Relaxed structures from a DFT study of the reaction N-H* + InCl3 → N-InCl2* + HCl (first ligand exchange) on β-Si3N4(0001) with 6.0 NH2 and 6.0 NH per nm²

They can include metastable forms, forms that only their symmetry keeps from distorting, and reference structures, such as a clean host or a free molecule. Many lattices were held, and may come from another functional. Learned potentials proposed many of the starting structures, and made any amorphous part.

A slab (3 Cl, 45 H, 1 In, 69 N and 45 Si atoms), relaxed in r2SCAN+rVV10 with the first 60 atoms held:
163
Lattice="13.1581 0 0 -6.5791 11.3953 0 0 0 25" pbc="T T F"
H 10.907 0.976 6
H 6.859 1.361 6
H 1.971 1.461 6
H 4.328 4.775 6
H 0.28 5.159 6
H 8.55 5.26 6
H -2.251 8.573 6
H 6.859 8.958 6
H 1.971 9.058 6
H 4.546 1.866 6.36
H -0.657 2.727 6.36
H 9.268 3.005 6.359
H -2.033 5.664 6.36
H 5.922 6.525 6.36
H 2.69 6.803 6.359
H 4.546 9.463 6.36
H -0.657 10.323 6.36
H -3.89 10.602 6.359
N 8.772 0 7.197
Si 10.487 0.212 7.197
Si 7.731 1.378 7.197
Si 1.52 2.207 7.197
N -0.203 2.392 7.197
N 4.609 2.426 7.197
N 8.752 2.779 7.197
N 2.193 3.798 7.197
Si 3.908 4.011 7.197
Si 1.152 5.177 7.197
Si 8.099 6.006 7.197
N -1.97 6.225 7.197
N 6.376 6.19 7.197
N 2.173 6.577 7.197
N -4.386 7.597 7.197
Si -2.672 7.809 7.197
Si 7.731 8.975 7.197
Si 1.52 9.804 7.197
N -0.203 9.989 7.197
N 4.609 10.023 7.197
N -4.406 10.375 7.197
N 4.386 0 8.649
N 10.985 1.02 8.649
N 1.97 1.372 8.649
N 6.782 1.406 8.649
Si 5.059 1.591 8.649
Si -1.152 2.42 8.649
Si 9.251 3.586 8.649
N -2.193 3.798 8.649
N 4.406 4.818 8.649
N 0.203 5.205 8.649
N 8.549 5.171 8.649
Si -1.52 5.39 8.649
Si 5.427 6.218 8.649
Si 2.672 7.384 8.649
N 4.386 7.597 8.649
N -2.173 8.617 8.649
N 1.97 8.969 8.649
N 6.782 9.003 8.649
Si 5.059 9.188 8.649
Si -1.152 10.017 8.649
Si -3.908 11.183 8.649
Si 10.491 0.199 10.105
Si 7.738 1.393 10.103
Si 1.503 2.212 10.102
N -0.221 2.385 10.095
N 4.621 2.421 10.09
N 8.764 2.79 10.091
N 2.193 3.801 10.122
Si 3.913 4.001 10.101
Si 1.161 5.189 10.102
Si 8.087 6.005 10.103
N -1.957 6.211 10.096
N 6.361 6.192 10.095
N 2.183 6.593 10.097
N -4.381 7.596 10.128
Si -2.662 7.794 10.101
Si 7.739 8.983 10.102
Si 1.499 9.804 10.097
N -0.224 9.991 10.092
N 4.616 10.005 10.101
N -4.401 10.388 10.097
N 2.19 11.391 10.13
Si 9.255 3.602 11.55
Si -1.493 5.37 11.549
Si -1.189 10.029 11.538
Si -3.92 11.218 11.547
N 4.373 0.022 11.615
N 10.984 0.989 11.565
N 1.945 1.389 11.557
N 6.802 1.434 11.558
Si 5.083 1.601 11.551
Si -1.166 2.393 11.559
N -2.186 3.79 11.631
N 4.411 4.8 11.556
N 0.225 5.221 11.556
N 8.536 5.174 11.553
Si 5.42 6.202 11.558
Si 2.667 7.396 11.56
N -2.156 8.598 11.563
N 1.919 8.963 11.566
N 6.806 9.004 11.563
Si 5.086 9.178 11.557
N 4.386 7.595 11.651
N -0.169 2.403 12.943
N 4.566 2.451 12.939
N 8.775 2.729 12.929
N -2.005 6.222 12.932
N 6.432 6.217 12.934
N 4.564 10.045 12.936
N -0.209 10.115 12.925
N -4.397 10.328 12.926
Si 10.473 0.222 13.04
Si 7.73 1.388 13.032
Si 1.525 2.213 13.029
Si 3.9 4.019 13.021
Si 1.14 5.152 13.03
Si 8.126 6 13.024
N 2.184 6.524 12.957
Si -2.659 7.786 13.002
Si 7.746 8.961 13.026
Si 1.475 9.85 12.981
N 2.197 3.797 13.163
N -4.369 7.594 13.16
N 2.186 11.389 13.172
H -0.493 10.916 13.503
H 4.194 1.807 13.637
H 9.514 2.703 13.632
H -0.517 3.066 13.638
H -2.407 5.586 13.622
H 2.98 6.398 13.592
H 6.069 6.848 13.647
H 4.444 9.431 13.733
H -3.894 10.633 13.753
H 1.638 7.883 14.225
N 6.758 1.31 14.426
N 2.059 1.398 14.444
N 4.326 4.938 14.418
N 0.153 5.059 14.433
N 8.691 5.183 14.428
N 10.882 1.088 14.46
N -2.072 8.459 14.532
N 1.611 8.886 14.463
N 6.779 8.937 14.458
H 6.036 1.988 14.609
H 8.381 4.237 14.602
H 5.307 5.099 14.599
H 11.841 1.331 14.657
H -0.467 5.826 14.655
H 6.238 9.766 14.666
H 1.609 0.552 14.759
H -2.62 9.27 14.829
H 2.371 9.109 15.103
H 2.312 1.971 15.237
H -2.28 7.746 15.237
H 10.359 0.847 15.294
H 7.178 0.955 15.281
H 3.84 4.682 15.268
H 0.652 4.793 15.273
H 8.714 5.725 15.283
H 7.273 8.63 15.288
In -0.207 9.371 15.777
Cl -2.033 10.96 16.226
Cl 1.46 10.797 16.903
Cl -0.335 7.348 17.054

A slab (3 Cl, 45 H, 1 In, 69 N and 45 Si atoms), relaxed in r2SCAN+rVV10 with the first 60 atoms held:
163
Lattice="13.1581 0 0 -6.5791 11.3953 0 0 0 25" pbc="T T F"
H 10.907 0.976 6
H 6.859 1.361 6
H 1.971 1.461 6
H 4.328 4.775 6
H 0.28 5.159 6
H 8.55 5.26 6
H -2.251 8.573 6
H 6.859 8.958 6
H 1.971 9.058 6
H 4.546 1.866 6.36
H -0.657 2.727 6.36
H 9.268 3.005 6.359
H -2.033 5.664 6.36
H 5.922 6.525 6.36
H 2.69 6.803 6.359
H 4.546 9.463 6.36
H -0.657 10.323 6.36
H -3.89 10.602 6.359
N 8.772 0 7.197
Si 10.487 0.212 7.197
Si 7.731 1.378 7.197
Si 1.52 2.207 7.197
N -0.203 2.392 7.197
N 4.609 2.426 7.197
N 8.752 2.779 7.197
N 2.193 3.798 7.197
Si 3.908 4.011 7.197
Si 1.152 5.177 7.197
Si 8.099 6.006 7.197
N -1.97 6.225 7.197
N 6.376 6.19 7.197
N 2.173 6.577 7.197
N -4.386 7.597 7.197
Si -2.672 7.809 7.197
Si 7.731 8.975 7.197
Si 1.52 9.804 7.197
N -0.203 9.989 7.197
N 4.609 10.023 7.197
N -4.406 10.375 7.197
N 4.386 0 8.649
N 10.985 1.02 8.649
N 1.97 1.372 8.649
N 6.782 1.406 8.649
Si 5.059 1.591 8.649
Si -1.152 2.42 8.649
Si 9.251 3.586 8.649
N -2.193 3.798 8.649
N 4.406 4.818 8.649
N 0.203 5.205 8.649
N 8.549 5.171 8.649
Si -1.52 5.39 8.649
Si 5.427 6.218 8.649
Si 2.672 7.384 8.649
N 4.386 7.597 8.649
N -2.173 8.617 8.649
N 1.97 8.969 8.649
N 6.782 9.003 8.649
Si 5.059 9.188 8.649
Si -1.152 10.017 8.649
Si -3.908 11.183 8.649
Si 10.494 0.2 10.105
Si 7.743 1.391 10.099
Si 1.504 2.21 10.103
N -0.22 2.391 10.094
N 4.617 2.419 10.09
N 8.765 2.792 10.093
N 2.19 3.8 10.126
Si 3.911 4.001 10.1
Si 1.158 5.189 10.101
Si 8.085 6.005 10.102
N -1.955 6.218 10.1
N 6.361 6.187 10.093
N 2.181 6.59 10.095
N -4.384 7.596 10.125
Si -2.668 7.796 10.093
Si 7.73 8.981 10.108
Si 1.505 9.803 10.097
N -0.22 9.99 10.096
N 4.612 10.005 10.101
N -4.397 10.382 10.099
N 2.192 11.39 10.127
Si 5.084 1.597 11.545
Si -1.179 10.028 11.542
N 4.381 0.016 11.625
N 10.973 1.011 11.553
N 1.956 1.385 11.559
N 6.801 1.423 11.55
Si -1.169 2.405 11.555
Si 9.256 3.605 11.555
N -2.185 3.81 11.645
N 4.41 4.797 11.554
N 0.223 5.233 11.558
N 8.535 5.175 11.552
Si -1.494 5.392 11.564
Si 5.417 6.202 11.555
Si 2.67 7.389 11.558
N 4.382 7.589 11.642
N -2.167 8.612 11.552
N 1.917 8.954 11.564
N 6.791 8.988 11.559
Si 5.072 9.18 11.569
Si -3.918 11.206 11.551
N -0.162 2.418 12.93
N 4.568 2.451 12.929
N 8.772 2.735 12.935
N 6.416 6.205 12.939
N 4.545 10.051 12.929
N -4.41 10.323 12.927
Si 10.48 0.232 13.036
Si 7.734 1.39 13.019
Si 1.525 2.216 13.022
Si 3.908 4.02 13.021
Si 1.146 5.143 13.025
Si 8.109 5.997 13.018
N -1.997 6.27 12.958
N 2.194 6.515 12.961
Si -2.711 7.812 12.971
Si 7.708 8.971 13.042
Si 1.505 9.845 12.984
N -0.209 10.066 12.963
N 8.762 7.595 13.143
N 8.759 -0.001 13.16
N 2.208 3.792 13.161
H -0.463 10.9 13.514
H 9.527 2.657 13.624
H -0.492 3.101 13.617
H -2.446 5.635 13.626
H 3.004 6.372 13.577
H 6.072 6.876 13.627
H 4.279 1.809 13.661
H 4.452 9.532 13.807
H -4.241 10.865 13.771
H 1.852 7.887 14.179
N 10.876 1.155 14.426
N 6.726 1.317 14.395
N 4.324 4.923 14.421
N 0.14 5.006 14.401
N 8.702 5.191 14.416
N 1.982 1.352 14.462
H 11.85 1.414 14.511
N -2.216 8.651 14.495
N 1.698 8.872 14.461
N 6.814 8.895 14.482
H -2.53 9.623 14.451
H 6.097 2.077 14.6
H 8.445 4.223 14.559
H 5.289 5.16 14.602
H -0.559 5.706 14.596
H 6.054 9.473 14.828
H 1.266 0.749 14.855
H 2.499 9.156 15.105
H 7.11 0.922 15.245
H 2.341 1.936 15.207
H -2.786 8.233 15.234
H 7.202 8.359 15.245
H 10.595 0.648 15.268
H 3.819 4.721 15.273
H 0.62 4.783 15.265
H 8.657 5.709 15.284
In -0.216 8.854 15.465
Cl 4.086 9.658 16.117
Cl -0.786 10.743 16.76
Cl -0.39 6.979 16.899

A slab (3 Cl, 45 H, 1 In, 69 N and 45 Si atoms), relaxed in r2SCAN+rVV10 with the first 60 atoms held:
163
Lattice="13.1581 0 0 -6.5791 11.3953 0 0 0 25" pbc="T T F"
H 10.907 0.976 6
H 6.859 1.361 6
H 1.971 1.461 6
H 4.328 4.775 6
H 0.28 5.159 6
H 8.55 5.26 6
H -2.251 8.573 6
H 6.859 8.958 6
H 1.971 9.058 6
H 4.546 1.866 6.36
H -0.657 2.727 6.36
H 9.268 3.005 6.359
H -2.033 5.664 6.36
H 5.922 6.525 6.36
H 2.69 6.803 6.359
H 4.546 9.463 6.36
H -0.657 10.323 6.36
H -3.89 10.602 6.359
N 8.772 0 7.197
Si 10.487 0.212 7.197
Si 7.731 1.378 7.197
Si 1.52 2.207 7.197
N -0.203 2.392 7.197
N 4.609 2.426 7.197
N 8.752 2.779 7.197
N 2.193 3.798 7.197
Si 3.908 4.011 7.197
Si 1.152 5.177 7.197
Si 8.099 6.006 7.197
N -1.97 6.225 7.197
N 6.376 6.19 7.197
N 2.173 6.577 7.197
N -4.386 7.597 7.197
Si -2.672 7.809 7.197
Si 7.731 8.975 7.197
Si 1.52 9.804 7.197
N -0.203 9.989 7.197
N 4.609 10.023 7.197
N -4.406 10.375 7.197
N 4.386 0 8.649
N 10.985 1.02 8.649
N 1.97 1.372 8.649
N 6.782 1.406 8.649
Si 5.059 1.591 8.649
Si -1.152 2.42 8.649
Si 9.251 3.586 8.649
N -2.193 3.798 8.649
N 4.406 4.818 8.649
N 0.203 5.205 8.649
N 8.549 5.171 8.649
Si -1.52 5.39 8.649
Si 5.427 6.218 8.649
Si 2.672 7.384 8.649
N 4.386 7.597 8.649
N -2.173 8.617 8.649
N 1.97 8.969 8.649
N 6.782 9.003 8.649
Si 5.059 9.188 8.649
Si -1.152 10.017 8.649
Si -3.908 11.183 8.649
Si 10.499 0.199 10.108
Si 7.747 1.392 10.099
Si 1.501 2.213 10.101
N -0.227 2.389 10.101
N 4.62 2.422 10.084
N 8.768 2.795 10.098
N 2.187 3.802 10.114
Si 3.908 4.004 10.106
Si 1.156 5.189 10.101
Si 8.082 6.004 10.105
N -1.956 6.213 10.104
N 6.36 6.187 10.098
N 2.175 6.592 10.094
N -4.385 7.594 10.121
Si -2.67 7.792 10.09
Si 7.731 8.981 10.107
Si 1.508 9.804 10.096
N -0.216 9.986 10.091
N 4.617 10.007 10.101
N -4.397 10.381 10.092
N 2.196 11.39 10.131
N 6.808 1.413 11.548
Si 5.089 1.59 11.528
Si 2.676 7.393 11.548
N -2.17 8.609 11.546
Si -1.185 10.025 11.526
Si -3.912 11.216 11.533
N 4.386 0.014 11.596
N 10.975 0.996 11.572
N 1.956 1.388 11.55
Si -1.168 2.4 11.571
Si 9.25 3.612 11.563
N 4.401 4.795 11.563
N 0.225 5.235 11.563
N 8.532 5.184 11.563
Si -1.493 5.396 11.576
Si 5.408 6.197 11.559
N 4.382 7.592 11.617
N 1.916 8.959 11.566
N 6.799 8.999 11.563
Si 5.081 9.175 11.564
N -2.186 3.809 11.667
N -0.157 2.394 12.949
N 4.572 2.427 12.903
N 8.761 2.729 12.939
N 6.403 6.217 12.944
N 4.53 10.023 12.938
N -4.383 10.338 12.908
Si 10.47 0.203 13.042
Si 7.721 1.385 13.029
Si 1.541 2.217 13.019
Si 3.923 3.99 13.045
Si 1.163 5.139 13.021
Si 8.089 6.009 13.031
N -1.99 6.288 12.972
N 2.197 6.52 12.953
Si -2.722 7.825 12.97
Si 7.729 8.997 13.049
Si 1.48 9.838 12.985
N -0.224 10.071 12.95
N 2.214 3.795 13.123
N 8.753 7.601 13.14
N 2.17 11.381 13.199
H -0.48 10.903 13.501
H 9.508 2.685 13.634
H -0.478 3.084 13.633
H -2.433 5.657 13.647
H 4.305 1.796 13.651
H 2.943 6.564 13.658
H 5.915 6.609 13.752
H 4.452 9.41 13.758
H -4.214 10.871 13.757
H 1.608 7.817 14.005
H -2.514 9.721 14.307
N 10.885 1.104 14.443
N 6.705 1.314 14.4
N 0.175 5.008 14.411
N 8.68 5.208 14.433
N 1.582 8.779 14.421
N 2.055 1.393 14.46
N -2.262 8.743 14.473
H 11.846 1.375 14.591
H 6.071 2.07 14.613
H 8.404 4.25 14.597
N 4.456 4.562 14.558
H -0.536 5.69 14.624
N 6.972 9.212 14.557
H 6.373 10.028 14.612
H 5.46 4.653 14.654
H 1.394 0.774 14.914
H 4.04 5.358 15.034
H 6.451 8.46 15.003
H 2.441 8.771 15.003
H 7.058 0.884 15.246
H 2.443 2.019 15.158
H -2.921 8.43 15.192
H 10.432 0.828 15.304
H 0.669 4.769 15.263
H 8.65 5.746 15.291
Cl 4.266 7.697 15.412
In -0.299 8.808 15.489
Cl -0.724 6.921 16.853
Cl -0.361 10.693 16.902

A slab (3 Cl, 45 H, 1 In, 69 N and 45 Si atoms), relaxed in r2SCAN+rVV10 with the first 60 atoms held:
163
Lattice="13.1581 0 0 -6.5791 11.3953 0 0 0 25" pbc="T T F"
H 10.907 0.976 6
H 6.859 1.361 6
H 1.971 1.461 6
H 4.328 4.775 6
H 0.28 5.159 6
H 8.55 5.26 6
H -2.251 8.573 6
H 6.859 8.958 6
H 1.971 9.058 6
H 4.546 1.866 6.36
H -0.657 2.727 6.36
H 9.268 3.005 6.359
H -2.033 5.664 6.36
H 5.922 6.525 6.36
H 2.69 6.803 6.359
H 4.546 9.463 6.36
H -0.657 10.323 6.36
H -3.89 10.602 6.359
N 8.772 0 7.197
Si 10.487 0.212 7.197
Si 7.731 1.378 7.197
Si 1.52 2.207 7.197
N -0.203 2.392 7.197
N 4.609 2.426 7.197
N 8.752 2.779 7.197
N 2.193 3.798 7.197
Si 3.908 4.011 7.197
Si 1.152 5.177 7.197
Si 8.099 6.006 7.197
N -1.97 6.225 7.197
N 6.376 6.19 7.197
N 2.173 6.577 7.197
N -4.386 7.597 7.197
Si -2.672 7.809 7.197
Si 7.731 8.975 7.197
Si 1.52 9.804 7.197
N -0.203 9.989 7.197
N 4.609 10.023 7.197
N -4.406 10.375 7.197
N 4.386 0 8.649
N 10.985 1.02 8.649
N 1.97 1.372 8.649
N 6.782 1.406 8.649
Si 5.059 1.591 8.649
Si -1.152 2.42 8.649
Si 9.251 3.586 8.649
N -2.193 3.798 8.649
N 4.406 4.818 8.649
N 0.203 5.205 8.649
N 8.549 5.171 8.649
Si -1.52 5.39 8.649
Si 5.427 6.218 8.649
Si 2.672 7.384 8.649
N 4.386 7.597 8.649
N -2.173 8.617 8.649
N 1.97 8.969 8.649
N 6.782 9.003 8.649
Si 5.059 9.188 8.649
Si -1.152 10.017 8.649
Si -3.908 11.183 8.649
Si 10.498 0.197 10.108
Si 7.749 1.389 10.099
Si 1.501 2.211 10.1
N -0.226 2.391 10.101
N 4.623 2.429 10.084
N 8.769 2.793 10.095
N 2.184 3.802 10.117
Si 3.906 4.006 10.107
Si 1.154 5.186 10.1
Si 8.086 6.003 10.105
N -1.956 6.212 10.102
N 6.36 6.181 10.099
N 2.183 6.585 10.1
N -4.385 7.594 10.119
Si -2.67 7.794 10.092
Si 7.733 8.981 10.107
Si 1.504 9.806 10.103
N -0.218 9.986 10.087
N 4.619 10.004 10.103
N -4.402 10.385 10.092
N 2.198 11.389 10.126
N 6.81 1.412 11.544
Si 5.095 1.582 11.522
Si 2.693 7.43 11.515
N -2.168 8.606 11.546
Si -1.183 10.025 11.528
Si -3.911 11.218 11.533
N 4.383 0.013 11.583
N 10.979 0.989 11.571
N 1.961 1.395 11.551
Si -1.169 2.393 11.57
Si 9.248 3.605 11.562
N 4.378 4.811 11.572
N 8.535 5.181 11.561
N 0.223 5.251 11.567
Si -1.506 5.394 11.573
Si 5.417 6.195 11.561
N 4.389 7.592 11.618
N 1.906 8.957 11.573
N 6.805 8.996 11.565
Si 5.092 9.182 11.568
N -2.185 3.803 11.664
N -0.144 2.403 12.941
N 4.576 2.419 12.894
N 8.76 2.72 12.934
N 6.406 6.207 12.945
N 4.541 10.021 12.943
N -0.231 10.084 12.939
N -4.382 10.34 12.905
Si 10.458 0.194 13.04
Si 7.726 1.367 13.028
Si 1.553 2.221 13.021
Si 1.131 5.108 13.026
Si 8.094 6.007 13.031
N -2 6.276 12.968
N 2.18 6.578 13.013
Si -2.714 7.825 12.979
Si 1.462 9.802 13.046
N 2.223 3.815 13.124
Si 3.941 3.977 13.05
N 8.757 7.598 13.141
Si 7.737 8.995 13.054
N 2.169 11.367 13.177
H -0.503 10.89 13.513
H 9.504 2.683 13.632
H -2.458 5.647 13.636
H 3.021 6.492 13.614
H 1.698 7.397 13.605
H 4.371 1.798 13.669
H -0.5 3.038 13.656
H 5.918 6.608 13.752
H 4.439 9.4 13.754
H -4.16 10.837 13.761
N 10.883 1.103 14.436
N 6.725 1.321 14.409
N 0.17 5.042 14.422
N 8.684 5.201 14.43
N 1.538 8.743 14.397
H -2.413 9.69 14.366
N 2.066 1.409 14.459
N -2.22 8.694 14.48
H 11.852 1.323 14.608
H 8.406 4.242 14.591
N 4.466 4.529 14.568
H -0.571 5.7 14.607
N 6.978 9.213 14.559
H 6.364 10.018 14.604
H 6.122 2.09 14.655
H 5.469 4.644 14.658
H 1.434 0.754 14.903
H 2.402 8.599 14.934
H 6.471 8.453 15.007
H 4.042 5.309 15.064
H 7.028 0.817 15.234
H 2.473 2.01 15.167
H -2.87 8.392 15.21
H 10.405 0.844 15.29
H 0.644 4.812 15.286
H 8.662 5.736 15.289
Cl 4.32 7.598 15.322
In -0.228 8.717 15.509
Cl -0.643 10.656 16.824
Cl -0.715 6.867 16.916

A slab (3 Cl, 45 H, 1 In, 69 N and 45 Si atoms), relaxed in r2SCAN+rVV10 with the first 60 atoms held:
163
Lattice="13.1581 0 0 -6.5791 11.3953 0 0 0 25" pbc="T T F"
H 10.907 0.976 6
H 6.859 1.361 6
H 1.971 1.461 6
H 4.328 4.775 6
H 0.28 5.159 6
H 8.55 5.26 6
H -2.251 8.573 6
H 6.859 8.958 6
H 1.971 9.058 6
H 4.546 1.866 6.36
H -0.657 2.727 6.36
H 9.269 3.005 6.359
H -2.033 5.664 6.36
H 5.922 6.525 6.36
H 2.689 6.803 6.359
H 4.546 9.463 6.36
H -0.657 10.323 6.36
H -3.89 10.602 6.359
N 8.772 0 7.197
Si 10.487 0.212 7.197
Si 7.731 1.379 7.197
Si 1.52 2.207 7.197
N -0.203 2.392 7.197
N 4.609 2.426 7.197
N 8.752 2.779 7.197
N 2.193 3.798 7.197
Si 3.908 4.011 7.197
Si 1.152 5.177 7.197
Si 8.099 6.006 7.197
N -1.97 6.225 7.197
N 6.376 6.191 7.197
N 2.173 6.577 7.197
N -4.386 7.597 7.197
Si -2.672 7.809 7.197
Si 7.731 8.975 7.197
Si 1.52 9.804 7.197
N -0.203 9.989 7.197
N 4.609 10.023 7.197
N -4.406 10.375 7.197
N 4.386 0 8.649
N 10.985 1.02 8.649
N 1.97 1.372 8.649
N 6.783 1.406 8.649
Si 5.059 1.591 8.649
Si -1.152 2.42 8.649
Si 9.251 3.586 8.649
N -2.193 3.799 8.649
N 4.406 4.818 8.649
N 0.203 5.205 8.649
N 8.549 5.171 8.649
Si -1.52 5.389 8.649
Si 5.427 6.218 8.649
Si 2.672 7.384 8.649
N 4.386 7.597 8.649
N -2.173 8.617 8.649
N 1.97 8.969 8.649
N 6.782 9.003 8.649
Si 5.059 9.188 8.649
Si -1.152 10.017 8.649
Si -3.908 11.183 8.649
N 8.77 0 10.127
Si 10.491 0.207 10.103
Si 7.738 1.394 10.103
Si 1.505 2.206 10.103
N -0.219 2.391 10.094
N 4.62 2.41 10.097
N 8.76 2.794 10.094
N 2.192 3.797 10.127
Si 3.914 3.994 10.1
Si 1.157 5.184 10.101
Si 8.089 6.007 10.102
N -1.962 6.214 10.092
N 6.364 6.19 10.092
N 2.18 6.586 10.088
N -4.384 7.598 10.129
Si -2.663 7.799 10.104
Si 7.74 8.987 10.104
Si 1.505 9.808 10.089
N -0.219 9.985 10.1
N 4.612 10.01 10.101
N -4.397 10.39 10.097
Si 5.42 6.198 11.549
Si 2.679 7.39 11.537
N 1.965 8.971 11.539
N 10.973 1.019 11.551
N 1.957 1.378 11.556
N 6.803 1.417 11.559
Si 5.084 1.587 11.562
Si -1.164 2.413 11.556
Si 9.248 3.604 11.557
N -2.192 3.804 11.644
N 4.408 4.8 11.551
N 0.213 5.227 11.553
N 8.53 5.176 11.555
Si -1.507 5.391 11.555
N 4.392 7.59 11.639
N -2.167 8.598 11.562
N 6.799 9.008 11.563
Si 5.079 9.181 11.554
Si -1.161 9.998 11.567
Si -3.908 11.202 11.559
N -2.185 11.392 11.658
N -0.153 2.426 12.932
N 4.573 2.458 12.939
N 8.754 2.734 12.939
N 6.424 6.208 12.932
N -2.02 6.255 12.936
N 2.195 6.514 12.933
N 4.571 10.058 12.933
N -4.41 10.333 12.942
Si 10.496 0.243 13.031
Si 7.725 1.377 13.032
Si 1.541 2.212 13.021
Si 3.9 4.022 13.018
Si 1.136 5.155 13.018
Si 8.119 6.001 13.023
Si -2.684 7.826 13.031
Si 7.737 8.963 13.022
Si 1.546 9.846 12.963
N -0.146 9.991 12.96
N 8.785 0.007 13.171
N 2.195 3.804 13.166
N 8.766 7.592 13.172
H 4.162 1.828 13.63
H 9.497 2.703 13.639
H -0.491 3.099 13.624
H -2.423 5.618 13.625
H 3 6.364 13.551
H -3.65 10.279 13.624
H -0.478 10.682 13.638
H 6.019 6.792 13.657
H 4.967 9.649 13.775
H 1.842 7.882 14.117
H 3.11 8.877 14.291
N 10.939 1.115 14.435
N 6.731 1.286 14.419
N 2.116 1.398 14.425
N 4.319 4.948 14.414
N 0.14 5.105 14.419
N 8.673 5.183 14.431
N -2.287 8.736 14.43
N 2.086 8.863 14.359
H 11.909 1.374 14.548
H -0.538 5.848 14.521
N 6.757 8.975 14.465
H 1.844 0.438 14.58
H 6.041 1.999 14.6
H 8.37 4.237 14.61
H 5.297 5.079 14.629
H -1.338 9.006 14.643
H 6.549 9.88 14.873
H 7.1 8.372 15.202
H 10.547 0.761 15.301
H 7.099 0.88 15.269
H 2.091 1.936 15.281
H 3.786 4.746 15.251
H 0.654 4.991 15.286
H 8.731 5.729 15.28
H -2.791 8.506 15.276
In 1.779 9.107 16.507
Cl -0.245 10.236 16.886
Cl 3.722 10.314 17.1
Cl 1.821 6.849 17.192

A slab (3 Cl, 45 H, 1 In, 69 N and 45 Si atoms), relaxed in r2SCAN+rVV10 with the first 60 atoms held:
163
Lattice="13.1581 0 0 -6.5791 11.3953 0 0 0 25" pbc="T T F"
H 10.907 0.976 6
H 6.859 1.361 6
H 1.971 1.461 6
H 4.328 4.775 6
H 0.28 5.159 6
H 8.55 5.26 6
H -2.251 8.573 6
H 6.859 8.958 6
H 1.971 9.058 6
H 4.546 1.866 6.36
H -0.657 2.727 6.36
H 9.269 3.005 6.359
H -2.033 5.664 6.36
H 5.922 6.525 6.36
H 2.689 6.803 6.359
H 4.546 9.463 6.36
H -0.657 10.323 6.36
H -3.89 10.602 6.359
N 8.772 0 7.197
Si 10.487 0.212 7.197
Si 7.731 1.379 7.197
Si 1.52 2.207 7.197
N -0.203 2.392 7.197
N 4.609 2.426 7.197
N 8.752 2.779 7.197
N 2.193 3.798 7.197
Si 3.908 4.011 7.197
Si 1.152 5.177 7.197
Si 8.099 6.006 7.197
N -1.97 6.225 7.197
N 6.376 6.191 7.197
N 2.173 6.577 7.197
N -4.386 7.597 7.197
Si -2.672 7.809 7.197
Si 7.731 8.975 7.197
Si 1.52 9.804 7.197
N -0.203 9.989 7.197
N 4.609 10.023 7.197
N -4.406 10.375 7.197
N 4.386 0 8.649
N 10.985 1.02 8.649
N 1.97 1.372 8.649
N 6.783 1.406 8.649
Si 5.059 1.591 8.649
Si -1.152 2.42 8.649
Si 9.251 3.586 8.649
N -2.193 3.799 8.649
N 4.406 4.818 8.649
N 0.203 5.205 8.649
N 8.549 5.171 8.649
Si -1.52 5.389 8.649
Si 5.427 6.218 8.649
Si 2.672 7.384 8.649
N 4.386 7.597 8.649
N -2.173 8.617 8.649
N 1.97 8.969 8.649
N 6.782 9.003 8.649
Si 5.059 9.188 8.649
Si -1.152 10.017 8.649
Si -3.908 11.183 8.649
N 8.77 0.002 10.124
Si 10.491 0.207 10.102
Si 7.738 1.395 10.102
Si 1.505 2.206 10.103
N -0.219 2.392 10.094
N 4.618 2.411 10.096
N 8.759 2.795 10.095
N 2.192 3.797 10.128
Si 3.913 3.995 10.101
Si 1.157 5.184 10.101
Si 8.089 6.008 10.101
N -1.961 6.213 10.094
N 6.363 6.188 10.093
N 2.18 6.587 10.089
N -4.384 7.598 10.127
Si -2.664 7.798 10.103
Si 7.74 8.987 10.104
Si 1.505 9.81 10.087
N -0.219 9.985 10.1
N 4.611 10.01 10.099
N -4.397 10.39 10.097
Si 5.419 6.198 11.55
Si 2.677 7.392 11.54
N 1.967 8.974 11.536
N 10.973 1.019 11.55
N 1.956 1.378 11.556
N 6.798 1.418 11.556
Si 5.08 1.586 11.559
Si -1.165 2.412 11.556
Si 9.247 3.605 11.558
N -2.192 3.804 11.647
N 4.407 4.8 11.553
N 0.215 5.223 11.555
N 8.53 5.177 11.555
Si -1.505 5.391 11.558
N 4.391 7.59 11.64
N -2.17 8.599 11.559
N 6.799 9.008 11.562
Si 5.08 9.181 11.553
Si -1.161 9.997 11.566
Si -3.908 11.201 11.559
N -2.186 11.391 11.657
N -0.157 2.416 12.935
N 4.569 2.454 12.938
N 8.748 2.738 12.941
N 6.423 6.21 12.932
N -2.009 6.26 12.939
N 2.187 6.521 12.936
N 4.573 10.058 12.931
N -4.409 10.333 12.943
Si 10.497 0.24 13.028
Si 7.72 1.377 13.027
Si 1.539 2.21 13.021
Si 3.898 4.021 13.019
Si 1.138 5.158 13.021
Si 8.119 6.001 13.024
Si -2.684 7.826 13.028
Si 7.738 8.962 13.023
Si 1.548 9.854 12.956
N -0.144 9.99 12.957
N 8.787 0.014 13.156
N 2.192 3.803 13.172
N 8.767 7.591 13.167
H 4.155 1.823 13.627
H 9.493 2.709 13.637
H -0.505 3.078 13.63
H -2.393 5.625 13.64
H 2.986 6.387 13.565
H -3.647 10.276 13.623
H -0.479 10.677 13.638
H 6.015 6.791 13.659
H 4.981 9.649 13.769
H 1.768 7.927 14.197
H 3.107 8.824 14.261
N 10.928 1.092 14.447
N 6.726 1.264 14.422
N 2.114 1.396 14.426
N 4.324 4.943 14.414
N 0.153 5.108 14.432
N 8.673 5.185 14.434
N -2.287 8.744 14.427
N 2.089 8.896 14.367
N 6.759 8.983 14.46
H 1.848 0.434 14.58
H 11.89 1.339 14.622
H 6.041 1.99 14.576
H 8.362 4.242 14.615
H 5.302 5.095 14.613
H -0.486 5.873 14.602
H -1.316 8.902 14.658
H 6.57 9.885 14.88
H 7.038 8.343 15.193
H 10.414 0.871 15.292
H 7.214 1.021 15.278
H 2.099 1.933 15.283
H 3.812 4.731 15.261
H 0.643 4.862 15.283
H 8.726 5.735 15.28
H -2.79 8.477 15.264
In 1.928 9.268 16.519
Cl 8.68 0.164 17.065
Cl 3.897 8.087 17.079
Cl -0.109 8.257 17.104
